DFT results

When defect chalcopyrite HgAl2S4 is calculated with HSEsol, the formation energy is -0.97 eV/atom.
When brannerite-type copper metavanadate in C2/m is calculated with r2SCAN+U+rVV10, the volume is 10.6 Å³/atom.
When VReCl6 in P31m is calculated with r2SCAN+U, the largest atomic moment is 2.23 μB and the magnetisation is 0.00 T.
We ran r2SCAN+U on monoclinic Lu2MnTcO6 in P2_1/c and found that its net magnetic moment is 0.20 μB/atom.
When trigonal Li2NiFe3F12 in P321 is calculated with r2SCAN+U (remark: the magnetic order is undecided), the largest atomic moment is 4.07 μB, the magnetisation is 0.24 T and the lead of parallel spins over the best other order is -48 meV per magnetic atom.
When orthorhombic Li7V2O2Cl9 in Immm is calculated with r2SCAN+U+rVV10, the largest atomic moment is 1.50 μB, the magnetisation is 0.00 T and the lead of parallel spins over the best other order is -4 meV per magnetic atom.
We ran DFT (PBE) on orthorhombic ScSeCl in Pmmn and found that its formation energy is -1.92 eV/atom.
When orthorhombic barium monoferrite in Ima2 (transition: Néel) is calculated with r2SCAN+U fit to orders, Monte Carlo, the Néel temperature by the fit to orders is 731 K. Experimentally, BaFe2O4 (orthorhombic, Cmc21) has a Néel temperature of 880 K.
When trigonal Ta3Ni7Ga2 in P-3m1 (spin-restricted) is calculated with DFT (r2SCAN), the formation energy is -0.31 eV/atom.
We ran hybrid DFT (HSE06) on hexagonal NaRhS2 in P6_3/mmc and found that its calculated least direct gap is 2.15 eV.
When monoclinic Li2MnS3 in C2/m is calculated with r2SCAN+rVV10, the net magnetic moment is 0.00 μB/atom.
We ran DFT (PBE) on orthorhombic Y3Os8B6 in Fmmm and found that its volume is 13.7 Å³/atom.
We ran r2SCAN+rVV10 on trigonal SrNi3O6 in P-31m and found that its volume is 11.9 Å³/atom.
We ran DFT (r2SCAN) on orthorhombic CeOF2 in Pnma and found that its energy above competing phases is 36 meV/atom.
We ran hybrid DFT (HSE06) on K3Ba2MgSb3 in Amm2 and found that its formation energy is -0.83 eV/atom.
When TiB4O8 in I-42m is calculated with hybrid DFT (HSE06), the net magnetic moment is 0.00 μB/atom.
When orthorhombic Zr3Ru4Si4 in Immm is calculated with DFT (PBE), the bulk modulus is 193 GPa.
When rhombohedral yttrium hydroxide in R3c is calculated with DFT (PBE), the formation energy is -1.91 eV/atom. When Y(OH)3 (P63/m) is measured, the formation enthalpy is -337.6 kcal/mol (298 K).
We ran r2SCAN+rVV10 on monoclinic Y7As3Te3Cl6 in Cm and found that its net magnetic moment is 0.00 μB/atom.
When trigonal antimony in P-3m1 is calculated with r2SCAN+rVV10, the density is 5.90 g/cm³, the cohesive energy is 2.74 eV/atom and the states at Fermi level is 0.173 per eV per atom. Experimentally, Sb (rhombohedral, R-3m) has a density of 6.6 g/cm³ and a cohesive energy of 2.75 eV per atom.
When double perovskite La2MnFeO6 in P2_1/c is calculated with DFT (PBE), the largest atomic moment is 3.28 μB, the magnetisation is 0.68 T, the size of the spin polarisation at Fermi level is 100 % and the lead of parallel spins over the best other order is 19.5 meV per magnetic atom.
When Sc2Ni3Al4Si6 in I4/mmm is calculated with DFT (r2SCAN), the calculated band gap is 0.00 eV.
We ran DFT (r2SCAN) on rhombohedral Ni3BiSbS2 in R-3m and found that its density is 7.71 g/cm³, its cohesive energy is 3.82 eV/atom and its states at Fermi level is 0.38 per eV per atom.
We ran DFT (r2SCAN) on monoclinic BaTh2FeAs6 in P2_1/m and found that its volume is 24.6 Å³/atom.
When YNiBC in P4/nmm is calculated with DFT (r2SCAN), the net magnetic moment is 0.00 μB/atom.
We ran DFT (r2SCAN) on triclinic KIOF4 in P1 and found that its net magnetic moment is 0.00 μB/atom.
When orthorhombic BaLuO2Cl in Pnma is calculated with DFT (r2SCAN), the density is 6.50 g/cm³, the energy above competing phases is 216 meV/atom and the cohesive energy is 5.87 eV/atom.
When cubic EuMg2F6 in Fm-3m is calculated with DFT (r2SCAN), the net magnetic moment is 0.78 μB/atom.
We ran hybrid DFT (HSE06) on hexagonal NaZn4Sb3 in P6_3/mmc and found that its calculated band gap is 0.00 eV.
When monoclinic KMnSn3O8 in Cm is calculated with r2SCAN+U, the formation energy is -1.96 eV/atom.
When hexagonal RbW3Se3 in P6_3/m is calculated with DFT (r2SCAN), the density is 8.33 g/cm³ and the energy above competing phases is 2 meV/atom.
We ran DFT (r2SCAN) on hexagonal CaLuIr3Al in P-6m2 and found that its volume is 17.4 Å³/atom.